{"formula": "palladium sulfide (Pd2S)", "sg": "Fmm2", "xc": "r2SCAN+rVV10", "volume [Å³/atom]": 16.6}
{"formula": "Gd4MgMnCr2O12", "sg": "P-1", "xc": "r2SCAN+U", "energy of formation [eV/atom]": -3.15}
{"formula": "silver gallium arsenide (AgGa2As)", "sg": "Pm", "xc": "r2SCAN+rVV10", "energy of formation [eV/atom]": -0.17}
{"formula": "barium dysprosium iron oxide (BaDyFe4O7)", "sg": "P1", "xc": "r2SCAN+U+rVV10", "volume [Å³/atom]": 13.7}
{"formula": "YReNSeF2", "sg": "C2/m", "xc": "r2SCAN+rVV10", "density [g/cm³]": 6.74, "energy above competing phases [meV/atom]": 84, "cohesive energy [eV/atom]": 5.93}
{"formula": "iron aluminum silicide (Fe5Al6Si2)", "sg": "I-43m", "xc": "r2SCAN", "density [g/cm³]": 4.99, "energy above competing phases [meV/atom]": 99, "cohesive energy [eV/atom]": 4.34, "states at Fermi level [per eV per atom]": 0.33}
{"formula": "La-Mn-Ni-Ga compound La2Mn3Ni4Ga3", "sg": "P6/mmm", "xc": "r2SCAN", "density [g/cm³]": 7.37, "energy above competing phases [meV/atom]": 136, "cohesive energy [eV/atom]": 4.09, "states at Fermi level [per eV per atom]": 0.59}
{"formula": "manganese silicide (Mn2Si)", "sg": "Fm-3m", "xc": "r2SCAN", "bulk modulus [GPa]": 71}
{"formula": "Cr2CAs", "sg": "R-3m", "xc": "r2SCAN", "volume [Å³/atom]": 12.1}
{"formula": "HgAs2S4", "sg": "C2", "xc": "r2SCAN", "mass that the first step takes up as O2 [%]": 10.0}
{"formula": "titanium manganese germanide (TiMnGe)", "sg": "P-62m", "xc": "PBEsol", "density [g/cm³]": 7.28, "states at Fermi level [per eV per atom]": 0.38}
{"formula": "titanium cobalt phosphide (Ti2Co12P7)", "sg": "P-6", "xc": "r2SCAN", "shear modulus [GPa]": 112, "Young's modulus [GPa]": 290}
{"formula": "manganese iron silicide (MnFeSi2)", "sg": "P21", "xc": "r2SCAN", "density [g/cm³]": 6.11, "energy above competing phases [meV/atom]": 37, "cohesive energy [eV/atom]": 4.60, "states at Fermi level [per eV per atom]": 0.50}
{"formula": "Ruddlesden-Popper Sr3Cr2O7", "sg": "I4/mmm", "xc": "r2SCAN", "energy of formation [eV/atom]": -2.75}
{"formula": "cesium barium arsenide (CsBaAs)", "sg": "F-43m", "xc": "r2SCAN", "calculated band gap [eV]": 1.04}
{"formula": "Fe2MoO6", "sg": "R3m", "xc": "r2SCAN+U", "energy of formation [eV/atom]": -1.69}